Calculated properties

1. In2AlSbAs2 in P3m1, biaxial ε∥ = -1.6%, (0001) plane: GGA-PBEsol strain energy 5.181 meV per atom, mean in-plane normal stress in the tension-positive convention -1.855 GPa
2. ordered Si0.125Ge0.875 in Pmm2, biaxial ε∥ = +0.5%, (001) plane: LDA strain energy 0.618 meV per atom, mean in-plane normal stress in the tension-positive convention 0.909 GPa
3. tantalum niobium nitride (Ta2NbN3) in R32, biaxial ε∥ = -0.8%, (10-10) plane: LDA strain energy 3.780 meV per atom, mean in-plane normal stress in the tension-positive convention -6.902 GPa
4. Sr2HfSnO6 in I4/m, -3% uniaxial strain along [110], other dimensions held: SevenNet-l3i5 (machine-learned potential) strain energy 10.97 meV per atom, uniaxial normal stress (compression negative) -8.704 GPa
5. ZrSi2N4 in Pm, +2% uniaxial strain along [100]: GFN1-xTB (tight binding) (remark: doubtful: it relaxed to a cell whose proportions differ from the given one's by over 8%) strain energy -9.314 meV per atom, uniaxial normal stress (compression negative) 1.683 GPa
6. alpha-copper indium selenide, biaxial ε∥ = +0.5%, (110) plane: GGA-PBE strain energy 0.327 meV per atom, mean in-plane normal stress in the tension-positive convention 0.465 GPa
7. ordered Sn0.5Ge0.5 in Pmma, [100], [010] shear strain component = +1.5%: GFN1-xTB (tight binding) strain energy 0.396 meV per atom, stress in shear 0.290 GPa
8. Cd-Sn compound Cd5Sn in R32, biaxial ε∥ = -1%, (0001) plane: PET-OMat-S (machine-learned potential) strain energy 1.043 meV per atom, mean in-plane normal stress in the tension-positive convention -0.718 GPa
9. ordered In1.5Al0.5O3 in R3, biaxial ε∥ = -1.2%, (0001) plane: GGA-PBEsol strain energy 3.930 meV per atom, mean in-plane normal stress in the tension-positive convention -4.599 GPa
10. stishovite (silicon(IV) oxide) in P42/mnm, +4.5% strain along [110], no Poisson relaxation: GGA-PBEsol strain energy 25.73 meV per atom, uniaxial normal stress (compression negative) 22.16 GPa
11. Zn3S2Se in P3m1, biaxial ε∥ = +1.5%, (0001) plane: Stillinger-Weber (force field) strain energy 3.759 meV per atom, mean in-plane normal stress in the tension-positive convention 1.943 GPa
12. magnesium metastannate in R32, +2.4% strain along [11-20], no Poisson relaxation: rigid-ion Morse (force field) strain energy 5.169 meV per atom, uniaxial normal stress (compression negative) 5.942 GPa
13. ordered Mg0.5Zn0.5O in R3m, biaxial ε∥ = +0.8%, (0001) plane: PET-MAD-S 1.6 (machine-learned potential) strain energy 1.360 meV per atom, mean in-plane normal stress in the tension-positive convention 2.187 GPa
14. Hg3SSeTe in P3m1, +0.8% biaxial strain in the (0001) plane: PET-OMat-S (machine-learned potential) strain energy 0.821 meV per atom, mean in-plane normal stress in the tension-positive convention 0.542 GPa
15. chalcopyrite zinc silicon diarsenide, biaxial ε∥ = -3%, (001) plane: GGA-PBEsol strain energy 15.08 meV per atom, mean in-plane normal stress in the tension-positive convention -3.859 GPa
16. Zn2SSe in P3m1, +2% uniaxial strain along [11-20]: LDA strain energy 2.167 meV per atom, uniaxial normal stress (compression negative) 1.796 GPa
17. ordered NbAs0.5P0.5 in Pc, biaxial ε∥ = -0.75%, (001) plane: PET-OMat-S (machine-learned potential) strain energy 1.787 meV per atom, mean in-plane normal stress in the tension-positive convention -2.329 GPa
18. InGaAl2AsSb3 in Pm, [010] axis strained uniaxially by -1%: MACE-MPA-0 (machine-learned potential) strain energy 0.557 meV per atom, uniaxial normal stress (compression negative) -0.601 GPa
19. wurtzite SiGe in P63mc, +1% biaxial strain in the (0001) plane: PET-OMat-S (machine-learned potential) strain energy 2.450 meV per atom, mean in-plane normal stress in the tension-positive convention 1.756 GPa
20. wurtzite indium mononitride, biaxial ε∥ = +1%, (10-10) plane: SevenNet-l3i5+D3(BJ) (machine-learned potential) strain energy 2.018 meV per atom, mean in-plane normal stress in the tension-positive convention 2.035 GPa
21. SnPtS2Se2 in Pm, +4.5% (001) biaxial strain, out-of-plane dimension fixed: PBE+D3(BJ) strain energy 47.08 meV per atom, mean in-plane normal stress in the tension-positive convention 7.164 GPa
22. ScGaAl2N4 in P3m1, -1.5% biaxial strain in the (0001) plane: PET-OMat-S (machine-learned potential) strain energy 5.882 meV per atom, mean in-plane normal stress in the tension-positive convention -5.446 GPa
23. wurtzite ZnS in P63mc, -0.8% biaxial strain in the (0001) plane: WC strain energy 0.967 meV per atom, mean in-plane normal stress in the tension-positive convention -1.020 GPa
24. cadmium magnesium tin oxide (CdMg3Sn2O8) in Imm2, [010], [100] shear strain component = +1.5%: PET-OMat-S (machine-learned potential) strain energy 0.349 meV per atom, stress in shear 0.575 GPa